First-principles data

SnCl<sub>2</sub>⁻ + H<sub>2</sub>O channel of dissociative attachment to SnCl<sub>2</sub>(OH<sub>2</sub>) in the gas phase | ωB97M-V//ωB97X-D3(BJ) (remark: not checked against measurements) | thermochemical threshold energy at 0 K -0.94 eV
gas-phase dissociative ionization e⁻ + SnHMe → SnH⁺ + CH3 + 2 e⁻ | B2GP-PLYP-D3(BJ)//ωB97X-D3(BJ) (remark: not checked against measurements) | thermochemical threshold energy at 0 K 9.53 eV
the gas-phase dissociative electron attachment e⁻ + RuMe → Ru⁻ + CH3 | CCSD(T)//ωB97X-D3(BJ) (remark: not checked against measurements; an atom's spin-orbit lowering may be too small) | thermochemical threshold energy at 0 K 1.20 eV
gas-phase dissociative ionization e⁻ + CuCl(py) → Cu(py)⁺ + Cl + 2 e⁻, py: pyridine | B2GP-PLYP-D3(BJ)//ωB97X-D3(BJ) (remark: not checked against measurements) | thermochemical threshold energy at 0 K 10.44 eV
gas-phase dissociative ionization e⁻ + PPhCl2 → PCl2⁺ + Ph + 2 e⁻ | B2GP-PLYP-D3(BJ)//ωB97X-D3(BJ) (remark: not checked against measurements) | thermochemical threshold energy at 0 K 12.05 eV
AlH<sub>2</sub>⁻ + NCO channel of dissociative attachment to AlH<sub>2</sub>(NCO) in the gas phase | r2SCAN-D4//ωB97X-D3(BJ) (remark: not checked against measurements) | thermochemical threshold energy at 0 K 4.22 eV
WO(OH)2⁺ + O + 2e⁻ channel in electron ionization of gaseous WO2(OH)2 | PBE0-D3(BJ)//ωB97X-D3(BJ) (remark: not checked against measurements) | thermochemical threshold energy at 0 K 14.76 eV
the gas-phase ion-pair formation e⁻ + SiPh(OMe)3 → Si(OMe)3⁺ + Ph⁻ + e⁻ | PBE0-D3(BJ)//ωB97X-D3(BJ) (remark: not checked against measurements) | thermochemical threshold energy at 0 K 9.66 eV